Computed values

GGA-PBEsol gives the neutral Cu vacancy in intermetallic Y$_{3}$Cu$_{2}$Ga$_{9}$ [C2/m] (supercell size: 28 atoms) a mean density of states in a window of roughly ±0.4 eV centred on E$_{F}$ of 0.355 states/eV per atom. GAM predicts that a (100)-oriented CsTiSeS$_{2}$ surface [P$\bar{1}$] (16.1-Å-thick slab) has a calculated band gap E$_{g}$ of 0.9 eV. BEEF-vdW predicts that an Ag-on-Cu substitution in calcium copper oxide CaCu$_{2}$O$_{3}$ [Pmmn] (site fraction 1/16) (remark: doubtful: it includes the strain energy of another functional's geometry) has a substitutional energy of 0.9 eV. HSE06 predicts that Ga substituting for As in PtPd5As [P4/mmm] (1 in 4) has a substitutional energy of -0.2 eV.